Calculated properties

* single Cd atom on free-standing graphene with a divacancy whose rim is decorated with one H on each of its 4 atoms: rev-vdW-DF2 on r2SCAN+rVV10 geometries (remark: the same calculation in r2SCAN+rVV10 missed its lab check) Eb at the lowest-energy site, relative to the free atom (positive = bound) 0.17 eV, transition-state energy relative to the isolated atom, for passage through the sheet 3.93 eV, relative energy of the deepest site (zero: adatom on pristine sheet) -0.03 eV, energy of the penetration transition state referenced to the adatom on the pristine sheet 4.07 eV
* one Al atom on free-standing pristine monolayer MoS2 in the 1H phase, under 6% biaxial tension: rev-vdW-DF2 on r2SCAN+rVV10 geometries (remark: the same calculation in r2SCAN+rVV10 missed its lab check) Eb at the lowest-energy site, relative to the free atom (positive = bound) 2.31 eV, transition-state energy relative to the isolated atom, for passage through the sheet -0.56 eV
* Cu/1H-MoSe2 free-standing monolayer with one Se2 double vacancy, both Se atoms of a column removed (one Cu atom): RPBE on r2SCAN+rVV10 geometries (remark: the same calculation in r2SCAN+rVV10 missed its lab check) Eb at the lowest-energy site, relative to the free atom (positive = bound) 2.06 eV, transition-state energy relative to the isolated atom, for passage through the sheet 0.30 eV, relative energy of the deepest site (zero: adatom on pristine sheet) -1.39 eV, energy of the penetration transition state referenced to the adatom on the pristine sheet 0.98 eV
* one Ag atom on free-standing monolayer h-BN with a four-atom hole (one N and its three neighbours) whose 6 rim atoms are replaced by O: RPBE on r2SCAN+rVV10 geometries (remark: the same calculation in r2SCAN+rVV10 missed its lab check) Eb at the lowest-energy site, relative to the free atom (positive = bound) -0.26 eV, transition-state energy relative to the isolated atom, for passage through the sheet 1.54 eV, relative energy of the deepest site (zero: adatom on pristine sheet) 0.04 eV, energy of the penetration transition state referenced to the adatom on the pristine sheet 1.31 eV
* single Ir atom on free-standing monolayer 1H-TaS2 with one S of the top layer substituted by O: rev-vdW-DF2 (remark: the same calculation in r2SCAN+rVV10 missed its lab check) Eb at the lowest-energy site, relative to the free atom (positive = bound) 6.96 eV, transition-state energy relative to the isolated atom, for passage through the sheet -3.70 eV, most favourable site energy per Ir atom relative to bulk Ir 0.76 eV, energy relative to bulk Ir at the transition state for passing through 4.01 eV, relative energy of the deepest site (zero: adatom on pristine sheet) -1.27 eV, energy of the penetration transition state referenced to the adatom on the pristine sheet 1.99 eV
* single Li atom on free-standing graphene with a one-ring six-atom hole: r2SCAN+rVV10 (remark: this method missed its lab check) Eb at the lowest-energy site, relative to the free atom (positive = bound) 3.56 eV, most favourable site energy per Li atom relative to bulk Li -1.94 eV, relative energy of the deepest site (zero: adatom on pristine sheet) -2.18 eV
* single lithium adatom on suspended monolayer TaS2 (1H polytype) without defects: r2SCAN+rVV10 on rev-vdW-DF2 geometries (remark: this method missed its lab check; noisy, as this method makes the sheet falsely magnetic) Eb at the lowest-energy site, relative to the free atom (positive = bound) 3.52 eV, transition-state energy relative to the isolated atom, for passage through the sheet 1.21 eV
* Li adatom on a free-standing 1T-SnS2 monolayer containing a single top-layer S vacancy: rev-vdW-DF2 on r2SCAN+rVV10 geometries (remark: the same calculation in r2SCAN+rVV10 missed its lab check) Eb at the lowest-energy site, relative to the free atom (positive = bound) 3.21 eV, transition-state energy relative to the isolated atom, for passage through the sheet -1.34 eV, relative energy of the deepest site (zero: adatom on pristine sheet) -0.39 eV, energy of the penetration transition state referenced to the adatom on the pristine sheet 1.48 eV
* one Y adatom on free-standing monolayer h-BN with a four-atom hole (one N and its three neighbours) whose 6 rim atoms are replaced by O: r2SCAN+rVV10 (remark: this method missed its lab check) Eb at the lowest-energy site, relative to the free atom (positive = bound) 2.05 eV, transition-state energy relative to the isolated atom, for passage through the sheet -1.84 eV, most favourable site energy per Y atom relative to bulk Y 2.28 eV, energy relative to bulk Y at the transition state for passing through 2.49 eV, relative energy of the deepest site (zero: adatom on pristine sheet) -1.44 eV, energy of the penetration transition state referenced to the adatom on the pristine sheet -1.23 eV
* one Rh adatom on freestanding perfect h-BN monolayer with the in-plane lattice expanded by 2% biaxially: r2SCAN+rVV10 (remark: this method missed its lab check) Eb at the lowest-energy site, relative to the free atom (positive = bound) 1.15 eV, transition-state energy relative to the isolated atom, for passage through the sheet 4.53 eV, most favourable site energy per Rh atom relative to bulk Rh 4.64 eV, energy relative to bulk Rh at the transition state for passing through 10.31 eV
* single Ag atom on free-standing monolayer 1H-MoSe2 with a single Mo vacancy: HSE06+rVV10 on r2SCAN+rVV10 geometries (remark: the same calculation in r2SCAN+rVV10 missed its lab check) Eb at the lowest-energy site, relative to the free atom (positive = bound) 3.78 eV, relative energy of the deepest site (zero: adatom on pristine sheet) -3.05 eV
* one Ir atom on an ideal, vacancy-free GaSe ML membrane (freestanding): rev-vdW-DF2 on r2SCAN+rVV10 geometries (remark: the same calculation in r2SCAN+rVV10 missed its lab check) Eb at the lowest-energy site, relative to the free atom (positive = bound) 5.93 eV